Simulation summary

The reaction AlH* + F* + H2(g) → AlH2* + HF(g) at a top Al atom (originally bonded to 4 F and 2 O) on a-AlOF (rebuilt surface, 1.39 nm² simulation cell) was studied in r²SCAN+rVV10 (remark: not checked against measurements; a state may be metastable; one site of one small amorphous model), where its reaction energy of the ligand's uptake equals 2.25 eV.

Within PBE0-D3(BJ), gaseous [Sr(OtBu)2]2 is found to have a shortest Sr-O bond in the coordination sphere of the central atom of 2.187 angstrom, a r_max(Sr–O), central atom to ligand of 2.521 angstrom, an IAO partial charge of the central Sr atom of 1.83 e, a QTAIM atomic charge q(Sr) at the central atom of 1.64 e and an internuclear distance between the central atoms of 3.242 angstrom.

Within HSE06, HfO2:Si,Sn (3.12 and 3.12 cat%, respectively) in the monoclinic P21/c phase (unstressed, disorder represented by a single Hf30SiSnO64 quasirandom cell) (remark: not checked against measurements) is found to have an orientationally averaged ε∞ of 4.23.

Within harmonic transition-state theory on RPBE//rev-vdW-DF2, the reaction CH2NCH* → CH2* + HCN* on Hf/N-terminated HfN(100) (remark: the program warned about an electronic state) is found to have a log10 of the forward rate constant in s⁻¹ at 200 °C of 5.1, a log10 of the forward rate constant in s⁻¹ at 300 °C of 6.6, a log10 of the forward rate constant in s⁻¹ at 400 °C of 7.6 and a log₁₀(k_−1/s⁻¹), reverse step, per site with θ = 1 for each reacting adsorbate, T = 300 °C of 3.7.

Co at the Σ11 (113)[1-10] symmetric tilt grain boundary of fcc Rh (most favorable segregation site, 1 solute per 0.84 nm²) was studied in r2SCAN, where its distance between the cobalt solute and its closest rhodium neighbor equals 2.48 angstrom, its net atomic charge of the Co solute (Bader) equals 0.49 e, its m_Hirshfeld of the Co solute equals 2.14 μ_B and its Voronoi cell volume of the Co solute equals 13.7 Å3.

The extrinsic stacking fault on (111) in SiC (space group F-43m) was studied in LDA on r²SCAN geometries, where its potential energy offset for electrons across the fault, cation-face side minus anion-face side equals 0.244 eV.

outward migration of atomic oxygen at the silicon-terminated (10-12) surface of TaSi2 (1.0 O/nm², most stable site at 2.15–4.3 Å depth → most stable site at depth ≤ 2.15 Å) was studied in BEEF-vdW + harmonic transition-state theory on rescaled rev-vdW-DF2 geometries and vibrations (remark: not checked against measurements), where its common logarithm of the first-order rate constant (s⁻¹) at 200 °C equals 11.9, its common logarithm of the first-order rate constant (s⁻¹) at 300 °C equals 12.1 and its common logarithm of the first-order rate constant (s⁻¹) at 400 °C equals 12.2.

Within ωB97M-V//ωB97X-D3(BJ), gaseous SiH2Br2 (name: dibromosilane) is found to have a vertical ionization energy of 10.83 eV and an adiabatic IE of 10.30 eV.

gaseous MoBr4 was studied in ωB97M-V//PBE0-D3(BJ), where its ΔE(BS singlet − triplet) equals 30.6 kJ mol⁻¹.

Within r²SCAN on r²SCAN+rVV10 geometries, a surface Ga atom (bonded to 3 O, and to W of the adsorbate; 1.8 Å below the adsorbate-free surface's top heavy atom) beside intact adsorbed W(CO)6 on pristine am-InGaZnO4 surface (surface concentration Γ = 0.86 nm⁻²) (remark: one small patch, and a learned potential made the glass; a bond of the surface opens) is found to have a net Bader charge of the gallium atom in the ground state of 1.47 e and a Bader atomic charge q(Ga) in the core-hole final state, hole charge counted of 1.63 e.

Within r²SCAN+rVV10, ZnEt2 adsorbed on fluorinated bixbyite In2O3(111), with 10.1 F per nm² (associative (non-dissociative) adsorption at 0.56 nm⁻²) (remark: the gap nearly closes, so it's sensitive to the cell and method; one of several forms of this termination; at best metastable, as a reacted form is lower in r2SCAN+rVV10) is found to have a net Bader charge of the adsorbate of 0.79 e, a vacuum level shift upon adsorption of -1.05 eV and a size of the Hirshfeld-partitioned spin moment on the adsorbed species of 0.99 μ_B.

the gas-phase reaction InCl2(OPh) → InCl2 + OPh was studied in a collision-limit estimate on ωB97M-V//PBE0-D3(BJ) (remark: not checked against measurements), where its upper-bound log10 k(p→∞) at 200 °C, with k in s⁻¹ equals -5.2, its upper-bound log10 k(p→∞) at 300 °C, with k in s⁻¹ equals -0.9 and its upper-bound log10 k(p→∞) at 400 °C, with k in s⁻¹ equals 2.1.